N3 Nb1 Sn1 Sr1 (No. 54) by r2SCAN -> E_f -0.88 eV per atom
Ge4 Sb2 Sn3 Te10 Zn11 (No. 156), (10-10)-oriented surface by r2SCAN+rVV10 -> γ_surf 0.75 J/m2